DFT results

## W-decorated Σ13(510)/[001] STGB in bcc-Mo, 1.32 solute atoms per nm²
RPBE results
remark: the same calculation in r2SCAN missed its lab check; the solute's site lies off the boundary plane
segregation energy from its most stable site in bulk Mo (negative if bound) (most stable site): 0.03 eV

## Si-Si bond-breaking attack of OH⁻(aq) on the Si(SiH3)3-SiH3 cluster model of silicon, 3 further explicit waters, etchant at 1 mol/L, direct path with no adduct
r2SCAN-D4/SMD//B3LYP-D4 results
remark: this method missed its lab check
Gibbs energy of the reactant complex relative to the separated reactants (25 °C): 33.8 kJ/mol
Gibbs energy of the first transition state relative to the separated reactants (Si-O forms, Si-Si breaks and H transfer, 25 °C): 69.1 kJ/mol
Gibbs energy of the intermediate relative to the separated reactants (with the bond broken and a new group on the center, 25 °C): 48.3 kJ/mol
Gibbs energy of the second transition state relative to the separated reactants (H transfer, 25 °C): 53.5 kJ/mol
Gibbs energy of the product complex relative to the separated reactants (25 °C): -45.0 kJ/mol

## non-crystalline In–Ga–Zn oxide with [In]:[Ga]:[Zn] = 5:1:6, O atom (bonded to 1 In and 3 Zn; 3.05 Å from the defect) at interstitial H (charge +1; as a hydroxyl; nearest metals Zn at 2.5 Å, Zn at 2.6 Å, In at 2.7 Å, In at 3.0 Å and Zn at 3.3 Å)
LAK on r2SCAN geometries results
remark: such values missed their lab check; a learned potential made the glass; the sign means little, as η is near 1
quadrupole coupling C_Q of ¹⁷O: 1.18 MHz

## SiCl2 adsorbed on Ni/Si-terminated NiSi(010) (axes b < a < c)
r2SCAN+rVV10//rev-vdW-DF2 results
remark: the same calculation in rev-vdW-DF2 missed its lab check on binding energies
harmonic free energy of adsorption at 10 Pa (200 °C): -1.85 eV
harmonic free energy of adsorption at 10 Pa (300 °C): -1.58 eV
harmonic free energy of adsorption at 10 Pa (400 °C): -1.32 eV

## H-covered Si(110) surface, apart from the reacting sites, reaction Si2H6(g) → Si2H5* + H* (dissociative adsorption) at two bonded surface atoms (bare Ge and bare Ge), 1.25 nm² cell
r2SCAN+rVV10 results
remark: not checked against measurements
adsorption energy before reaction (negative if bound): -0.41 eV
reaction energy (from the separated reactants to the product): -1.82 eV

## ZnTe in F-43m, Ti on Zn's site
HSE06 hybrid DFT results
distance from the Ti atom to its nearest neighbour, Te (charge +1): 2.67 Å
displacement of the Ti atom from the lattice site (charge +1): 0.09 Å
distance from the Ti atom to its nearest neighbour, Te (charge 0): 2.72 Å
displacement of the Ti atom from the lattice site (charge 0): 0.05 Å

## isolated system of one neutral molybdenum atom and one neutral rhodium atom, lowest electronic state found, spin-unrestricted
scalar-relativistic MP2 results
remark: unlike r2SCAN's
net number of unpaired spins (0.45 Å apart): 3

## fcc rhodium metal, vacancy-mediated Re diffusion on the Rh sublattice, path: the lowest for long-range travel
DFT (PBEsol) results
remark: a rival form or path lies close; this method missed its lab check
migration volume (positive if pressure raises the barrier): 2.5 Å³
slope of the migration barrier with tensile biaxial strain in the (111) plane (minimum over orientations): -83 meV/%
slope of the migration barrier with tensile biaxial strain in the (111) plane (maximum over orientations): -53 meV/%
slope of the migration barrier with tensile strain under uniaxial stress along [100] (minimum over orientations): -124 meV/%
slope of the migration barrier with tensile strain under uniaxial stress along [100] (maximum over orientations): 35 meV/%

## β-Si3N4 in P63/m, C on Si's site next to a vacancy of N, charge -1, on the N site with 3 Si at 1.73 to 1.74 Å, atom: Si with 3 N at 1.78 to 1.79 Å and 1 Si at 2.48 Å, 1.5 Å from the defect
PBEsol ΔSCF on r2SCAN geometries results
remark: such values missed their lab check; the frozen core may make Si's shifts 10 to 20% too large
core-level Si 2p binding-energy shift (relative to the perfect crystal): -1.05 eV

## ordered Ga0.125Al0.875N in Cm, Ru_Ga center, an ordered alloy
HSE06 hybrid DFT results
emission width at 300 K (hole capture at charge 0): 0.60 eV

## gaseous LaBr2, name: lanthanum dibromide
ωB97X-D3(BJ) results
La-Br distance (center to ligand): 2.699 Å
Br-La-Br angle: 118 degrees

## Pt2Al3 in P-3m1, #164, off-center Cl on the Al site, the 1a Al site
r2SCAN meta-GGA results
remark: not checked against measurements
formation energy relative to that of Cl's most stable site (extreme Pt-rich limit, where a native defect costs no energy): 0.36 eV
formation energy relative to that of Cl's most stable site (extreme Al-rich limit, where a native defect costs no energy): 4.13 eV
formation energy relative to that of Cl's most stable site (chemical potentials midway between their two extremes): 1.96 eV

## TiCl4 adsorbed at the bare (101) facet of anatase-phase TiO2, coverage 0.86 per nm², intact
RPBE-D3//r2SCAN+rVV10 results
remark: not checked against measurements
adsorption energy (negative if bound): -0.84 eV

## gas-phase reaction Ge(SH)⁻ → Ge + SH⁻
ωB97M-V//ωB97X-D3(BJ) results
remark: not checked against measurements; an atom's spin-orbit lowering may be too small
dissociation energy at 0 K: 1.96 eV

## *Ta(NH3)Br → *Ta(HBr)(NH2) on ε-TaN(10-11) (N-terminated)
harmonic transition-state theory on r2SCAN+rVV10//rev-vdW-DF2 results
remark: the same calculation in rev-vdW-DF2 missed its lab check on barriers
log10 of the forward rate constant in s⁻¹ (200 °C): -7.3
log10 of the forward rate constant in s⁻¹ (300 °C): -3.7
log10 of the forward rate constant in s⁻¹ (400 °C): -1.1
log10 of the backward rate constant in s⁻¹ (300 °C): 9.7

## clean Ru(0001) surface, C atom (in C9H10O3Ru; bonded to 3 C, and to Ru of the surface) of reacted tricarbonyl(2,3-dimethylbutadiene)ruthenium (split into C8H10O2Ru (on Ru) and CO (on Ru)), coverage 0.99 per nm²
RPBE ΔSCF on r2SCAN+rVV10 geometries results
remark: not checked against measurements; other products may be lower
core-level C 1s binding-energy shift (relative to C bonded to 3 C and Ru in gaseous Ru(dmbd)(CO)3, after adding the adsorbate-free surface's work function): -1.67 eV

## gaseous In(OH)⁺, doublet, cation of: hydroxoindium
ωB97X-D3(BJ) results
zero-point energy: 0.312 eV

## RhAl in Pm-3m, randomly placed Cu atoms on Al sites, 11.8 per 100 lattice sites, or 24% of the Al sites
DFT (PBEsol) results
shortest distance from Cu to the nearest Cu: 2.89 Å
shortest distance from Cu to the nearest Al: 2.90 Å
shortest distance from Cu to the nearest Rh: 2.52 Å
shortest distance from Al to the nearest Al: 2.91 Å
shortest distance from Al to the nearest Rh: 2.49 Å
shortest distance from Rh to the nearest Rh: 2.91 Å

## amorphous indium gallium oxide with an atomic In:Ga ratio of 1:2, Ga atom (bonded to 6 O; 2.55 Å from the defect) at interstitial H (charge -1; as a hydroxyl; nearest metals Ga at 2.3 Å, Ga at 2.5 Å, In at 2.7 Å, Ga at 2.9 Å and In at 3.1 Å)
LAK on r2SCAN geometries results
remark: such values missed their lab check; a learned potential made the glass; metals trap two of the electrons, and in HSE06 such forms are almost never as stable as charge +1
quadrupole coupling C_Q of ⁷¹Ga: 27.5 MHz

## dissociative electron attachment to gas-phase SiHBr2 yielding SiBr2⁻ + H
CCSD(T)//ωB97X-D3(BJ) results
remark: not checked against measurements
thermochemical threshold energy at 0 K: 0.56 eV

## Si dangling bond (backed by three Si) near the interface of HfO2/SiO2 on Si(001) (model 2), 0.8 Å into the Si from interface 1, the upper (001) face of Si against SiO2
HSE06 hybrid DFT results
remark: one site in one model
net spin moment (charge state 0): 1 μB
length of the Si atom's shortest bond, to Si (charge state 0): 2.305 Å
intrinsic atomic orbital (IAO) charge of the Si atom (charge state 0): -0.04 e
largest Hirshfeld spin of one atom, on Si (charge state 0): 0.57 μB

## vacancy-compensated Ca-doped Pca2₁ ZrO2, Ca on 3.12% of cation sites and vacancies on 1.56% of O sites, clamped to the polar phase's (111) plane at +2% biaxial strain, in its own lowest orientation, one quasi-random Zr31CaO63 cell
DFT-LDA results
remark: not checked against measurements
shortest edge of the pseudocubic cell: 5.063 Å
middle edge of the pseudocubic cell: 5.079 Å
longest edge of the pseudocubic cell: 5.251 Å

## cobalt aluminide in Pm-3m, freestanding 0.41-nm-thick (111)-oriented thin film, 5 atomic layers, both faces Al-terminated, 300 K, current along [10-1]
r2SCAN on rescaled PBEsol geometries results
remark: not checked against measurements
ballistic conductance per width (Fermi level shifted by -0.2 eV): 5.43 G₀/nm
ballistic conductance per width (Fermi level shifted by -0.1 eV): 5.71 G₀/nm
ballistic conductance per width (Fermi level shifted by +0.1 eV): 3.14 G₀/nm
ballistic conductance per width (Fermi level shifted by +0.2 eV): 3.49 G₀/nm

## IGZO in P2/m, Si_Ga–O_i complex, Ga and Zn ordered in rows, charge -1, C1 symmetry, local vibrational mode: the 3rd highest of 4
HSE06 at r2SCAN's lattice results
remark: its lab check passed, but had no case like this
harmonic wavenumber: 794 cm-1